DFT results

| formula | space group | theory | result |
|---|---|---|---|
| AmBi₃S₆ | P2₁/m | r2SCAN+rVV10 | (ρλ)_max (worst transport axis) 688 ×10⁻¹⁶ Ω m²; spin polarization P of the electric current 100 % |
| CCo₂Ge₂La₂ | C2/m | r²SCAN | (ρλ)_max (worst transport axis) 43.9 ×10⁻¹⁶ Ω m² |